DFT results

[DFT (r2SCAN)] LaPt3Si (P4mm): absorption cross section per unit volume of a small sphere in water from 400 to 700 nm = 17 μm²/μm³, absorption cross section per unit volume of a small sphere in water from 700 to 1350 nm = 4.5 μm²/μm³